First-principles data

Q: What does ωB97M-V//ωB97X-D3(BJ) give for dissociation of acetylacetonate from PtF(acac) in the gas phase (acac: acetylacetonato) (remark: not checked against measurements)?
A: The bond strength (BDE, 0 K) is 3.61 eV.

Task: estimate the ωB97M-V//ωB97X-D3(BJ) result for the gas-phase dissociation CoF(iPr-amd) → CoF + iPr-amd (iPr-amd: N,N'-diisopropylacetamidinato) (remark: not checked against measurements; a ground state's spin is unsure; spin-contaminated).
Answer: bond strength (BDE, 0 K) 4.03 eV

Task: estimate the CCSD(T)//ωB97X-D3(BJ) result for the gas-phase dissociation Si(nBu)F3 → Si(nBu)F2 + F (remark: not checked against measurements).
Answer: bond strength (BDE, 0 K) 7.12 eV

Task: estimate the CCSD(T)//ωB97X-D3(BJ) result for the gas-phase dissociation InCl(NEt2) → In(NEt2) + Cl (remark: not checked against measurements).
Answer: bond strength (BDE, 0 K) 2.31 eV

Q: What does CCSD(T)//ωB97X-D3(BJ) give for the gas-phase dissociation Ta(NtBu)(OH) → Ta(OH) + NtBu (remark: not checked against measurements; spin-contaminated)?
A: The bond strength (BDE, 0 K) is 6.24 eV.

Q: What does r2SCAN-D4//ωB97X-D3(BJ) give for the gas-phase dissociation NbCl4(NHtBu) → NbCl3(NHtBu) + Cl (remark: not checked against measurements)?
A: The bond strength (BDE, 0 K) is 3.15 eV.

Q: What does r2SCAN-D4//ωB97X-D3(BJ) give for the gas-phase dissociation ZrCl3(hmds) → ZrCl2(hmds) + Cl (hmds: bis(trimethylsilyl)amido) (remark: not checked against measurements)?
A: The bond strength (BDE, 0 K) is 5.00 eV.

Q: What does CCSD(T)//ωB97X-D3(BJ) give for the gas-phase dissociation SnCl2(OEt) → SnCl2 + OEt (remark: not checked against measurements; a structure keeps a stray imaginary mode)?
A: The bond strength (BDE, 0 K) is 1.38 eV.

Task: estimate the r2SCAN-D4//ωB97X-D3(BJ) result for the gas-phase dissociation RhCp(NCMe) → RhCp + MeCN (NCMe: acetonitrile) (remark: not checked against measurements).
Answer: bond strength (BDE, 0 K) 1.92 eV

Q: What does r2SCAN-D4//ωB97X-D3(BJ) give for the gas-phase dissociation V(vinyl)4 → V(vinyl)3 + C2H3 (remark: not checked against measurements)?
A: The bond strength (BDE, 0 K) is 2.22 eV.

Task: estimate the CCSD(T)//ωB97X-D3(BJ) result for the reaction CHF₂CF₂CHF₂(g) → CHF₂CFCHF₂(g) + F(g) (parent molecule: 1,1,2,2,3,3-hexafluoropropane) (remark: not checked against measurements).
Answer: bond strength (BDE, 0 K) 5.06 eV

Task: estimate the B2GP-PLYP-D3(BJ)//ωB97X-D3(BJ) result for the gas-phase dissociation TeCl(OtBu) → Te(OtBu) + Cl (remark: not checked against measurements).
Answer: bond strength (BDE, 0 K) 2.68 eV

Task: estimate the r2SCAN-D4//ωB97X-D3(BJ) result for the gas-phase dissociation P(NHMe)3 → P(NHMe)2 + NHMe (remark: not checked against measurements).
Answer: bond strength (BDE, 0 K) 2.97 eV

Q: What does ωB97M-V//ωB97X-D3(BJ) give for Cr(C₂H₄)(CO)₄ → Cr(C₂H₄)(CO)₃ + CO (gas phase) (remark: not checked against measurements; far from the other functionals)?
A: The bond strength (BDE, 0 K) is 1.50 eV.

Task: estimate the CCSD(T)//ωB97X-D3(BJ) result for the gas-phase dissociation Mg(iPr)2 → Mg(iPr) + iPr (remark: not checked against measurements).
Answer: bond strength (BDE, 0 K) 2.15 eV

Task: estimate the CCSD(T)//ωB97X-D3(BJ) result for the gas-phase dissociation BMe3(OMe2) → BMe2(OMe2) + CH3 (remark: not checked against measurements).
Answer: bond strength (BDE, 0 K) 4.21 eV

Task: estimate the B2GP-PLYP-D3(BJ)//ωB97X-D3(BJ) result for the gas-phase dissociation As(NH2)(OtBu)2 → As(NH2)(OtBu) + OtBu (remark: not checked against measurements).
Answer: bond strength (BDE, 0 K) 3.33 eV

Q: What does CCSD(T)//ωB97X-D3(BJ) give for the gas-phase dissociation Hf(EtCp) → Hf + EtCp (remark: not checked against measurements; spin-contaminated; an atom's spin-orbit lowering may be too small)?
A: The bond strength (BDE, 0 K) is 4.35 eV.

Task: estimate the CCSD(T)//ωB97X-D3(BJ) result for the reaction CrOF₄(g) → CrF₄(g) + O(g) (remark: not checked against measurements; some of this molecule's thresholds have a large triples correction).
Answer: bond strength (BDE, 0 K) 2.18 eV

Task: estimate the B2GP-PLYP-D3(BJ)//ωB97X-D3(BJ) result for the gas-phase dissociation Si(OMe)3(dmp) → Si(OMe)2(dmp) + OCH3 (dmp: 3-dimethylaminopropyl) (remark: not checked against measurements).
Answer: bond strength (BDE, 0 K) 5.10 eV

Q: What does PBE0-D3(BJ)//ωB97X-D3(BJ) give for the gas-phase dissociation Y(NMe2)2(OH) → Y(NMe2)(OH) + NMe2 (remark: not checked against measurements)?
A: The bond strength (BDE, 0 K) is 3.35 eV.

Q: What does B2GP-PLYP-D3(BJ)//ωB97X-D3(BJ) give for the gas-phase dissociation Cr(CO)5(CNMe) → Cr(CO)5 + CNMe (CNMe: methyl isocyanide) (remark: not checked against measurements)?
A: The bond strength (BDE, 0 K) is 2.29 eV.

Task: estimate the r2SCAN-D4//ωB97X-D3(BJ) result for the gas-phase dissociation Hf(SiCl3)(NMe2)3 → Hf(NMe2)3 + SiCl3 (remark: not checked against measurements).
Answer: bond strength (BDE, 0 K) 3.34 eV

Q: What does r2SCAN-D4//ωB97X-D3(BJ) give for the gas-phase dissociation SbCl2(OtBu) → SbCl(OtBu) + Cl (remark: not checked against measurements)?
A: The bond strength (BDE, 0 K) is 3.52 eV.

Task: estimate the PBE0-D3(BJ)//ωB97X-D3(BJ) result for the gas-phase dissociation ScEt3 → ScEt2 + C2H5 (remark: not checked against measurements).
Answer: bond strength (BDE, 0 K) 2.76 eV

Q: What does B2GP-PLYP-D3(BJ)//ωB97X-D3(BJ) give for the gas-phase dissociation CrCp(CO)(NO) → CrCp(NO) + CO (remark: not checked against measurements; a ground state's spin is unsure; spin-contaminated)?
A: The bond strength (BDE, 0 K) is 1.25 eV.

Q: What does PBE0-D3(BJ)//ωB97X-D3(BJ) give for the gas-phase dissociation ScCl3(NMe3) → ScCl3 + NMe3 (remark: not checked against measurements)?
A: The bond strength (BDE, 0 K) is 1.82 eV.

Task: estimate the CCSD(T)//ωB97X-D3(BJ) result for Cr(CO)₄ → Cr(CO)₃ + CO (gas phase) (remark: not checked against measurements; some of this molecule's thresholds have a large triples correction; a ground state's spin is unsure).
Answer: bond strength (BDE, 0 K) 1.97 eV

Q: What does r2SCAN-D4//ωB97X-D3(BJ) give for the gas-phase dissociation ScCl2(OSiMe3) → ScCl2 + OSiMe3 (remark: not checked against measurements)?
A: The bond strength (BDE, 0 K) is 5.75 eV.

Task: estimate the ωB97M-V//ωB97X-D3(BJ) result for the gas-phase dissociation IrCp(vtms)(CO) → IrCp(vtms) + CO (vtms: vinyltrimethylsilane) (remark: not checked against measurements; far from the other functionals).
Answer: bond strength (BDE, 0 K) 2.07 eV

Task: estimate the r2SCAN-D4//ωB97X-D3(BJ) result for the gas-phase dissociation MgCl(NEtMe) → MgCl + NEtMe (remark: not checked against measurements).
Answer: bond strength (BDE, 0 K) 2.67 eV

Task: estimate the CCSD(T)//ωB97X-D3(BJ) result for the gas-phase dissociation GaCl3(NHMe2) → GaCl2(NHMe2) + Cl (remark: not checked against measurements).
Answer: bond strength (BDE, 0 K) 4.59 eV